DFT results

When orthorhombic B1 C3 Lu3 (Cmcm) is calculated with r²SCAN, the imaginary part of the interband dielectric function at 3 eV is 6.8 and the imaginary part of the interband dielectric function at 5 eV is 6.7.
We ran r²SCAN+rVV10 on orthorhombic Ba5 Bi2 Rh1 (Pbam) and found that its volume per atom is 39.6 A^3/atom.
When triclinic Mg1 O8 P2 Sn1 Sr1 (P-1) is calculated with HSE, the theoretical band gap is 4.63 eV.
We ran r²SCAN on NaYSiO4 (Pnma) and found that its electric field gradient Vzz at Na is 1.31 ×10²¹ V/m², its asymmetry parameter of the electric field gradient at Na is 0.46, its absolute value of the nuclear quadrupole coupling constant of sodium is 3.29 MHz, its highest-frequency Na NQR line is 1.70 MHz, its electric field gradient Vzz at Y is 8.88 ×10²¹ V/m² and its asymmetry parameter of the electric field gradient at Y is 0.47.
When tetragonal Ac2 O6 Ti1 Zn1 (P4mm) is calculated with r²SCAN + spin-orbit coupling, the electronic band gap at the r2SCAN+SOC level is 2.21 eV.
We ran r²SCAN on tetragonal Al2 Cu4 Fe1 Zn1 (P4/mmm) and found that its formation energy is -0.13 eV/atom.
When monoclinic C12H4Cl8CrN2 (C2/c) is calculated with r²SCAN+rVV10, the volume per atom is 15.8 A^3/atom.
When orthorhombic Ba2 Mg5 Sn3 (Ibam) is calculated with r²SCAN, the volume per atom is 29.8 A^3/atom.